(0001) Co2 Ru1 surface (P-3m1, No. 164), 12.2 Å film
functional: GGA-PBEsol
remark: not the ground state; doubtful
net spin moment: 0.98 μB per atom

Al1 Ni6 Si1 (P4/mmm, No. 123)
functional: WC
net spin moment: 0.09 μB per atom

(3 1 1) Ni surface (Fm-3m, No. 225), 11.4 Å film
functional: DFT-LDA
net spin moment: 0.61 μB per atom

(1 1 0) Al2 Co1 Rh1 surface (P4/mmm, No. 123), 10.4 Å film
functional: optB88-vdW
net spin moment: 0.02 μB per atom

(0 0 1) Cr1 Ge1 Te2 surface (Pnnm, No. 58), 8.1 Å film
functional: GGA-PBE
net spin moment: 1.00 μB per atom

HfFeGe (P-62m), (10-10) surface, 11.2 Å film
functional: GGA-PBEsol
remark: doubtful
net spin moment: 0.23 μB per atom

Fe4 Ni1 (I4/mmm, No. 139)
functional: revPBE
net spin moment: 2.26 μB per atom
experiment: Fe0.8Ni0.2 (alloy): saturation moment per atom = 2.22 μB

Al6VGaO12 (R3)
functional: AM05
net spin moment: 0.10 μB per atom

Fe1 Li1 O4 V1 (Cmcm, No. 63)
functional: r2SCAN meta-GGA
net spin moment: 0.57 μB per atom

(11-20) Ni1 Pd1 surface (R-3m, No. 166), 6.6 Å film
functional: GGA-PBE
net spin moment: 0.52 μB per atom

Fe2 Ni1 Ru1 (P4/mmm, No. 123)
functional: r2SCAN meta-GGA
net spin moment: 2.08 μB per atom

O3 Pr2 (P-3m1, No. 164)
functional: r2SCAN meta-GGA
net spin moment: 0.80 μB per atom

Al3 Eu1 Pt1 (Fmm2, No. 42)
functional: GGA-PBEsol
net spin moment: 1.38 μB per atom

HoS (Fm-3m), (110) surface, 3.9 Å film
functional: revPBE
net spin moment: 2.37 μB per atom

Ti2MnOs (Fm-3m)
functional: DFT-LDA
net spin moment: 0.10 μB per atom

Co1 Fe1 (P2₁/m, No. 11)
functional: WC
net spin moment: 2.14 μB per atom
experiment: Co1 Fe1 (ordered CsCl type, Pm-3m): saturation moment per atom = 2.5 μB (298 K, atomically ordered, approximate value)